First-principles data

## hexagonal La2O3, lanthanum-site germanium paired with oxygen-site fluorine (Ge(La)–F(O)), charge +1, spin 1/2, on the O site with 6 La at a mean 2.73 Å, about Cs symmetry, nucleus: La with 7 O at 2.34 to 2.69 Å, 3.47 Å from the atom with the most spin, mean of 2 alike
HSE06 hybrid DFT results
remark: this charge is never the stable one; the isotropic part lacks core polarization
isotropic hyperfine constant a_iso of ¹³⁹La: 15.8 MHz
¹³⁹La dipolar hyperfine term A_dip (A∥ = A_iso + 2A_dip): 0.72 MHz

## HfZrO4 in Pc, La on Zr's site next to Ta on Hf's site, polar orthorhombic phase, Hf and Zr in alternate (001) planes, charge +1, spin 1/2, about C1 symmetry, nucleus: La with 8 O at 2.29 to 2.88 Å, part of the defect, 2.32 Å from the atom with the most spin
HSE06 hybrid DFT results
remark: a lower, rearranged state exists; the isotropic part lacks core polarization
isotropic hyperfine constant a_iso of ¹³⁹La: 125 MHz
¹³⁹La dipolar hyperfine term A_dip (A∥ = A_iso + 2A_dip): 46.5 MHz